crystal & system & method & remark & Mo-O bond distance [Å] & minimum Mo–Cl bond length [Å] & length of the longest molybdenum–chlorine bond [Å] & minimum adsorbate–substrate bond length d(Mo–Si) [Å] & d$_{max}$(Mo–Si) to the surface [Å] & minimum adsorbate–substrate bond length d(Mo–Ti) [Å] \\
\hline
pristine (001) facet of C54-type TiSi$_{2}$ & Mo atom (in Cl2MoO; bonded to O and 2 Cl, and to 2 Si and 2 Ti of the surface) of reacted MoOCl4 (split into Cl2Mo (on Si and Ti), O (on Si and Ti) and 2 × Cl (on Ti)), adsorbed at an areal density of 0.64/nm² & r2SCAN+rVV10 & the thin slab distorts; the surface is metastable, as it has a lower form; other products may be lower & 2.17 & 2.41 & 2.44 & 2.34 & 2.41 & 2.74 \\